DFT results

- orthorhombic KOH (space group Cmc2₁, #36): r²SCAN+rVV10 ΔH_f -1.48 eV atom⁻¹ [measured: KOH (P21/m): formation enthalpy -424.7 kJ/mol (298 K)]
- monoclinic Zn₄HgTe₅ (space group P2₁, #4): r²SCAN+rVV10 ΔH_f -0.45 eV atom⁻¹
- rhombohedral Re₄W₅Ti (space group R3̄m, #166): r2SCAN ΔH_f -0.14 eV atom⁻¹
- orthorhombic AlBe₃PSe₃ (space group Pmc2₁, #26): HSE06 ΔH_f -0.85 eV atom⁻¹
- trigonal GaGeSe (space group P3̄m1, #164): r²SCAN+D4 ΔH_f -0.44 eV atom⁻¹
- cubic AlRuLiSi (space group F4̄3m, #216): r2SCAN ΔH_f -0.43 eV atom⁻¹
- trigonal PdBa₂Rb₆ (space group P3̄m1, #164): r²SCAN+rVV10 ΔH_f -0.12 eV atom⁻¹
- cubic Ga₂Cu (space group Fm3̄m, #225): r2SCAN ΔH_f -0.10 eV atom⁻¹
- Al2SiO5 (space group R32): r2SCAN ΔH_f -3.18 eV atom⁻¹ [measured: Al2SiO5 (sillimanite, Pnma): formation enthalpy -2585.8 kJ/mol (298.15 K)]
- orthorhombic GaS (space group Pnnm, #58): r2SCAN ΔH_f -0.72 eV atom⁻¹ [measured: GaS (P63/mmc): formation enthalpy -194.1 kJ/mol, or -1.006 eV/atom (298 K)]
- tetragonal Al₂HgGeSb₄ (space group I4̄, #82): r2SCAN ΔH_f -0.07 eV atom⁻¹
- orthorhombic AlNbZr₂ (space group Cmcm, #63): r2SCAN ΔH_f -0.25 eV atom⁻¹
- rhombohedral WTe₂ (space group R3m, #160): HSE06+D3 ΔH_f -0.12 eV atom⁻¹ [measured: WTe2 (Pmn21): formation enthalpy -38 kJ/mol (single crystal, 298.15 K, fluorine combustion calorimetry)]
- trigonal GeO₂ (space group P321, #150): HSE06 ΔH_f -1.62 eV atom⁻¹ [measured: GeO2 (quartz type, P3121): formation enthalpy -131.7 kcal/mol]
- hexagonal Nb₄BAs₃ (space group P6₃/mmc, #194): PBEsol ΔH_f -0.75 eV atom⁻¹
- IrB (space group F-43m): HSE06+D3 ΔH_f 0.15 eV atom⁻¹